DFT results

| formula | space group | functional | result |
|---|---|---|---|
| hexagonal Mg$_{14}$CuZn | No. 187 | r²SCAN | ρλ product along the least favorable axis 14.2 ×10⁻¹⁶ Ω m² |
| Sc3Pt2Zn9 | Immm | r²SCAN | plasma frequency 3.69 eV; r.m.s. Fermi speed 4.43 ×10⁵ m/s; ρ$_0$ × λ 17.4 ×10⁻¹⁶ Ω m²; min. plasma freq. 2.78 eV; max. plasma freq. 4.76 eV; resistivity × MFP along the best axis 11.1 ×10⁻¹⁶ Ω m² |
| triclinic CoSn$_2$V$_3$(PO$_4$)$_6$ | No. 1 | r²SCAN+U | Co 3d orbital occupancy per atom 7.2; barycentre of the filled part of the Co 3d band referenced to the valence band edge E$_v$ -2.42 eV; Sn 5s orbital occupancy per atom 1.8; barycentre of the filled part of the Sn 5s band referenced to the valence band edge E$_v$ -3.70 eV; Sn 5p orbital occupancy per atom 0.9; barycentre of the filled part of the Sn 5p band referenced to the valence band edge E$_v$ -3.87 eV |
| orthorhombic Tb$_6$Ni$_2$Sn | No. 71 | r²SCAN | ⟨V$_{Bader}$⟩(Tb) 23.3 Å3; ⟨V$_{Bader}$⟩(Ni) 24.4 Å3; ⟨V$_{Bader}$⟩(Sn) 41.5 Å3 |